| formula | space group | functional | volume-normalised absorption cross-section of a small spherical particle in water over 400–700 nm [μm²/μm³] | volume-normalised absorption cross-section of a small spherical particle in water over 700–1350 nm [μm²/μm³] |
|---|---|---|---|---|
| La₂NiRhSn₄ | Amm2 | DFT (r2SCAN) | 16 | 7.5 |
| BaIr4Ge6 | I-42m | DFT (r2SCAN) | 8.1 | 3.5 |
| La₄AsSe₃ | I4/mmm | r2SCAN+rVV10 | 15 | 29 |
| Nb₂MoCu | P4/mmm | DFT (r2SCAN) | 10 | 3.9 |
| Y₂PtAl₃ | P6₃/mmc | DFT (r2SCAN) | 16 | 7.5 |
| SrCu2Bi2 | P21/m | r2SCAN+rVV10 | 14 | 7.8 |
| Sc₂RhPdGa₄ | Amm2 | DFT (r2SCAN) | 17 | 6.3 |
| LaCo13 | Fm-3c | DFT (r2SCAN) | 12 | 4.6 |
| Rb₂TlSb₂ | C2/m | r2SCAN+rVV10 | 13 | 6.9 |
| ZnGaAl₂ | P4/mmm | DFT (r2SCAN) | 2.8 | 1.1 |
| NbV3C2As2 | P3m1 | DFT (r2SCAN) | 14 | 4.5 |
| CoIr | R3̄m | DFT (r2SCAN) | 10 | 2.4 |
| LaAg2Ga2 | P4/nmm | DFT (r2SCAN) | 25 | 5.6 |
| MoMnInC | P-3m1 | DFT (r2SCAN) | 11 | 3.7 |
| SrEuAu₂Sb₂ | P3̄m1 | r2SCAN+rVV10 | 13 | 3.1 |
| Ti₂NbIr₅ | Pbam | DFT (r2SCAN) | 7.5 | 3.3 |
| Cs₃AgPo | P6₃/m | r2SCAN+rVV10 | 8.7 | 11 |
| ScMg₂Ir₂ | Cmmm | DFT (r2SCAN) | 22 | 4.0 |
| V₂MoCo | P4/mmm | DFT (r2SCAN) | 9.0 | 2.6 |
| Sr₂Pd₆AuGe | C2/m | DFT (r2SCAN) | 19 | 6.2 |
| Au₂SnGe | R3̄m | DFT (r2SCAN) | 7.0 | 1.8 |
| Y₂AgO₄ | I4/mmm | DFT (r2SCAN) | 3.4 | 33 |
| InGa₆Al | Amm2 | DFT (r2SCAN) | 2.8 | 0.73 |
| SrPd3P | Cm | DFT (r2SCAN) | 18 | 6.7 |